barium lutetium oxide Ba₃Lu₂O₆ (space group #139) by PBEsol -> elastic-constant Debye temperature TD 302.5 K
rubidium aluminum hydride Rb₂AlH₅ (space group #123) by LDA -> bulk modulus B0 24 GPa
NbTa₃AsP₃ (space group #8) by r2SCAN -> V/N 16 Å3/atom
Tl₃Ag₃Te₅Se (space group #8) by r2SCAN -> V/N 28 Å3/atom
InGaSSe (space group R3m), -3% biaxial strain in the (0001) plane by r²SCAN+D3(BJ) -> out-of-plane strain normal to (0001) 1.808 %
K3NaSiCN4 (space group Cm) by PBEsol+D3(BJ) (remark: doubtful: it includes the strain energy of another functional's geometry) -> mixing energy relative to K₄SiCN₄ and Na₄SiCN₄ in the C2/m structure 20.95 meV per atom
InNa₂AsIBr₅ (space group #1) by PBEsol -> V/N 32 Å3/atom
Ni₂Pt₂GeSi (space group #99) by PET-OMat-S (machine-learned potential) -> enthalpy of formation -0.5 eV atom⁻¹
TaNbWMo (space group P4mm) by WC -> enthalpy of formation -0.1 eV atom⁻¹
Y-Zr-Cu compound Y₄ZrCu (space group #123) by SevenNet-l3i5 (machine-learned potential) -> modulus of rigidity (Hill average) 17.29 GPa, Young's modulus (Voigt–Reuss–Hill average) 47.05 GPa, elastic stiffness coefficient c11 80.73 GPa, elastic stiffness coefficient c12 42.01 GPa, elastic stiffness coefficient c13 46.77 GPa, elastic stiffness coefficient c33 72.32 GPa
niobium tungsten carbide Nb₂W₂C₃ (space group #44) by vdW-DF2 -> computed band gap 0.0 eV
SnGeSi4 (space group Cm) by r2SCAN (remark: doubtful) -> electron band mass 0.26 m_e
ZrGe (zirconium monogermanide) (space group #62) by PBEsol -> V/N 18 Å3/atom
VPd2Ni (space group P4/mmm) by SevenNet-l3i5 (machine-learned potential) -> modulus of rigidity (Hill average) 47.52 GPa, Young's modulus (Voigt–Reuss–Hill average) 131.0 GPa, elastic stiffness coefficient c11 277.6 GPa, elastic stiffness coefficient c12 132.1 GPa, elastic stiffness coefficient c13 149.7 GPa, elastic stiffness coefficient c33 208.2 GPa
Cu₂C₄N₂H₄IBr (space group #1) by r²SCAN+D3(BJ) (remark: doubtful) -> hole eff. mass (directional harmonic avg.) 1.218 m_e
silver aluminum gallium oxide Ag₃AlGa₂O₆ (space group #12), under uniaxial strain of +2% in the [001] direction, other dimensions fixed by CHGNet 0.3.0 (machine-learned potential) -> strain energy 4.628 meV per atom, σ (uniaxial, tension positive) 5.705 GPa
Al₄Te₄BrClI₂ (space group #1) by HSE06+D3(BJ) -> computed band gap 2.6 eV
GaInAsSb (space group #99) by HSE06 -> density of states N(E) averaged over approximately EF ± 0.2 eV 0.323 states/eV per atom, average electron speed at the Fermi level 9.001 10⁵ m/s
HgGaTeI (space group P3m1) by HSE06+D3 -> computed band gap 1.6 eV
In₂Bi₂Sr₃BaS₁₀ (space group #8) by PBEsol -> hole eff. mass (directional harmonic avg.) 0.720 m_e, modulus of rigidity (Hill average) 23.88 GPa, Young's modulus (Voigt–Reuss–Hill average) 61.14 GPa, largest normal-mode wavenumber at the simulation cell's Brillouin-zone center 346.7 cm-1, mixing energy relative to Ba₂BiInS₅ and Sr₂BiInS₅ in the Cmc21 structure 1.146 meV per atom, Poisson's ratio (Voigt–Reuss–Hill average) 0.280
barium strontium aluminum oxide BaSr₂AlO (space group #123), with the lattice vectors of BaSr₂InO by revTPSS -> density of states N(E) averaged over approximately EF ± 0.2 eV 0.861 states/eV per atom
Mg-In-Sc-Ni compound MgIn₃Sc₄Ni₂ (space group #38) by r2SCAN -> ρ 5.541 g/cm^3, average nearest-neighbor distance ⟨dNN⟩ 2.855 angstrom, a 4.468 angstrom, b lattice parameter 4.478 angstrom, cell parameter along the c axis 19.95 angstrom, average distance between Mg and its 12 nearest neighbours 3.200 angstrom
Ge₅Si₂C (space group #156), uniaxially strained by +0.75% along [112̄0] by r2SCAN -> V/N 19 Å3/atom
TaNiCuAl (space group F-43m), on the lattice of TaIrCuAl by LDA -> density of states N(E) averaged over approximately EF ± 0.2 eV 0.495 states/eV per atom, average electron speed at the Fermi level 4.277 10⁵ m/s, largest on-site spin moment 0.000 μB
ordered In₁.₅Al₀.₅Se₃ (space group #146) by MACE-MPA-0 (machine-learned potential) -> elastic stiffness coefficient c44 8.13 GPa, Poisson's ratio (Voigt–Reuss–Hill average) 0.402, polycrystalline longitudinal elastic wave velocity vl 3.634 km/s, vt (polycrystal) 1.470 km/s, elastic-constant Debye temperature TD 169.5 K
ordered Cd₀.₂₅Zn₀.₇₅O (space group #160) by SevenNet-l3i5 (machine-learned potential) -> V/N 13 Å3/atom
Sc7GaN8 (space group P4/mmm) by r²SCAN+D3(BJ)-ATM -> computed lowest direct band-gap energy E_dir 0.413 eV
cesium rubidium potassium chloride CsRbK₂Cl₄ (space group #10) by BEEF-vdW -> V/N 37 Å3/atom
Hg₂CdS₂Se (space group #160) by PET-OMAD-S (machine-learned potential) -> enthalpy of formation -0.3 eV atom⁻¹
AlB₃N₄ (space group #8), uniaxially strained by +1.6% along [100] by GFN1-xTB (tight binding) (remark: doubtful: it relaxed to a cell whose proportions differ from the given one's by over 8%) -> V/N 10 Å3/atom
Hf-Ga compound HfGa₇ (space group #225) by PET-OMat-S (machine-learned potential) -> V/N 18 Å3/atom
B7N4P3 (space group I-4m2) by r2SCAN -> enthalpy of formation -0.5 eV atom⁻¹